A neutral vacancy on the Te sublattice (V_Te) in trigonal PtSeTe [P3m1] (27-atom supercell) was studied in DFT (PBEsol), where its average outward displacement of the defect's nearest neighbors equals -0.007 Å and its maximum host-atom displacement equals 0.087 Å.
A neutral vacancy on the N sublattice (V_N) (site 3 of 4) in monoclinic GeSi2N4 [P21/m] (28-atom supercell) was studied in DFT (PBE), where its average outward displacement of the defect's nearest neighbors equals -0.067 Å and its maximum host-atom displacement equals 0.225 Å.